DFT results

hybrid DFT (HSE06) gives a (10-11)-cut slab of Co-Pt-Ni compound Co2PtNi2 (about 9 Å thick, orientation given in the ordered crystal's axes, with palladium in place of the outermost cobalt) a calculated band gap of 0.00 eV.